DFT results

crystal, space group, theory, result
YScAu₂Ga₂, "P-3m1, #164", DFT-r2SCAN, 4d orbital population per Y atom (occupied states) 2.0; barycentre of the filled part of the Y 4d band referenced to the Fermi energy -2.63 eV; 3d orbital population per Sc atom (occupied states) 1.9; barycentre of the filled part of the Sc 3d band referenced to the Fermi energy -2.39 eV; 5d orbital population per Au atom (occupied states) 9.5; barycentre of the filled part of the Au 5d band referenced to the Fermi energy -5.40 eV
Ca2NiRuO6, C2/m, r2SCAN+U, 3d orbital population per Ni atom (occupied states) 8.1; barycentre of the filled part of the Ni 3d band referenced to the Fermi energy -3.12 eV; 4d orbital population per Ru atom (occupied states) 5.4; barycentre of the filled part of the Ru 4d band referenced to the Fermi energy -4.90 eV; 2p orbital population per O atom (occupied states) 5.1; barycentre of the filled part of the O 2p band referenced to the Fermi energy -2.95 eV
Mg₅Pd₆Sn, "Cmmm, #65", DFT-r2SCAN, 4d orbital population per Pd atom (occupied states) 9.6; barycentre of the filled part of the Pd 4d band referenced to the Fermi energy -3.30 eV; 5s orbital population per Sn atom (occupied states) 1.4; barycentre of the filled part of the Sn 5s band referenced to the Fermi energy -8.26 eV; 5p orbital population per Sn atom (occupied states) 3.2; barycentre of the filled part of the Sn 5p band referenced to the Fermi energy -3.72 eV
Tb₄Ni₁₁In₂₀, "C2/m, #12", DFT-r2SCAN, 5d orbital population per Tb atom (occupied states) 2.3; barycentre of the filled part of the Tb 5d band referenced to the Fermi energy -2.41 eV; 3d orbital population per Ni atom (occupied states) 8.9; barycentre of the filled part of the Ni 3d band referenced to the Fermi energy -1.65 eV; 5s orbital population per In atom (occupied states) 1.1; barycentre of the filled part of the In 5s band referenced to the Fermi energy -5.93 eV
C₅H₄IN₂O₂Rh, "P2₁/c, #14", r2SCAN+rVV10, 4d orbital population per Rh atom (occupied states) 8.0; occupied Rh 4d band center relative to the valence band maximum -2.88 eV; 2p orbital population per C atom (occupied states) 2.5; occupied C 2p band center relative to the valence band maximum -6.31 eV; 2p orbital population per O atom (occupied states) 4.4; occupied O 2p band center relative to the valence band maximum -7.32 eV
H-phase Ti₂AlC, -, DFT-r2SCAN, 3d orbital population per Ti atom (occupied states) 2.8; barycentre of the filled part of the Ti 3d band referenced to the Fermi energy -2.20 eV; 3p orbital population per Al atom (occupied states) 2.4; barycentre of the filled part of the Al 3p band referenced to the Fermi energy -2.50 eV; 2p orbital population per C atom (occupied states) 3.3; barycentre of the filled part of the C 2p band referenced to the Fermi energy -3.41 eV
Ti₁₂PtSn₃, "Pmmm, #47", DFT-r2SCAN, 3d orbital population per Ti atom (occupied states) 3.0; barycentre of the filled part of the Ti 3d band referenced to the Fermi energy -1.29 eV; 5d orbital population per Pt atom (occupied states) 8.8; barycentre of the filled part of the Pt 5d band referenced to the Fermi energy -4.07 eV; 5s orbital population per Sn atom (occupied states) 1.3; barycentre of the filled part of the Sn 5s band referenced to the Fermi energy -8.38 eV
Sr₃Rh₂Pd₂As₄, "P-3m1, #164", DFT-r2SCAN, 4d orbital population per Rh atom (occupied states) 8.4; barycentre of the filled part of the Rh 4d band referenced to the Fermi energy -2.50 eV; 4d orbital population per Pd atom (occupied states) 9.4; barycentre of the filled part of the Pd 4d band referenced to the Fermi energy -3.10 eV; 4s orbital population per As atom (occupied states) 1.7; barycentre of the filled part of the As 4s band referenced to the Fermi energy -11.23 eV
Cu₅Au₆In, "P2/m, #10", DFT-r2SCAN, 3d orbital population per Cu atom (occupied states) 9.8; barycentre of the filled part of the Cu 3d band referenced to the Fermi energy -2.54 eV; 5d orbital population per Au atom (occupied states) 9.7; barycentre of the filled part of the Au 5d band referenced to the Fermi energy -4.88 eV; 5s orbital population per In atom (occupied states) 1.3; barycentre of the filled part of the In 5s band referenced to the Fermi energy -6.68 eV
PbReO₄F, "C2/m, #12", r2SCAN+rVV10, 2p orbital population per O atom (occupied states) 4.7; occupied O 2p band center relative to the valence band maximum -2.79 eV; 2p orbital population per F atom (occupied states) 5.6; occupied F 2p band center relative to the valence band maximum -2.15 eV
iseite (Mn₂Mo₃O₈), -, r2SCAN+U, 3d orbital population per Mn atom (occupied states) 5.2; occupied Mn 3d band center relative to the valence band maximum -2.47 eV; 4d orbital population per Mo atom (occupied states) 3.9; occupied Mo 4d band center relative to the valence band maximum -3.72 eV; 2p orbital population per O atom (occupied states) 4.9; occupied O 2p band center relative to the valence band maximum -4.19 eV
Ru₂VGe, "P4/mmm, #123", DFT-r2SCAN, 4d orbital population per Ru atom (occupied states) 7.4; barycentre of the filled part of the Ru 4d band referenced to the Fermi energy -3.24 eV; 3d orbital population per V atom (occupied states) 3.7; barycentre of the filled part of the V 3d band referenced to the Fermi energy -2.54 eV; 4s orbital population per Ge atom (occupied states) 1.3; barycentre of the filled part of the Ge 4s band referenced to the Fermi energy -10.38 eV
Eu₂RuH₆, "Fm-3m, #225", DFT-r2SCAN, 5d orbital population per Eu atom (occupied states) 1.3; occupied Eu 5d band center relative to the valence band maximum -4.76 eV; 4f orbital population per Eu atom (occupied states) 6.9; occupied Eu 4f band center relative to the valence band maximum -0.13 eV; 4d orbital population per Ru atom (occupied states) 7.4; occupied Ru 4d band center relative to the valence band maximum -3.40 eV
La₂InBi, "Cmcm, #63", r2SCAN+rVV10, 5d orbital population per La atom (occupied states) 1.9; 4f orbital population per La atom (occupied states) 0.1; barycentre of the filled part of the La 4f band referenced to the Fermi energy -1.25 eV; 5s orbital population per In atom (occupied states) 1.2; barycentre of the filled part of the In 5s band referenced to the Fermi energy -5.14 eV; 5p orbital population per In atom (occupied states) 2.3
NaEuTi2O6, Pmn21, DFT-r2SCAN, 5d orbital population per Eu atom (occupied states) 1.1; occupied Eu 5d band center relative to the valence band maximum -2.94 eV; 4f orbital population per Eu atom (occupied states) 6.2; occupied Eu 4f band center relative to the valence band maximum -0.90 eV; 3d orbital population per Ti atom (occupied states) 2.0; occupied Ti 3d band center relative to the valence band maximum -3.25 eV
ordered Hf₀.₅Ti₀.₅IrSb, "Pm, #6", DFT-r2SCAN, 5d orbital population per Hf atom (occupied states) 3.0; occupied Hf 5d band center relative to the valence band maximum -2.54 eV; 3d orbital population per Ti atom (occupied states) 2.8; occupied Ti 3d band center relative to the valence band maximum -1.72 eV; 5d orbital population per Ir atom (occupied states) 8.1; occupied Ir 5d band center relative to the valence band maximum -3.01 eV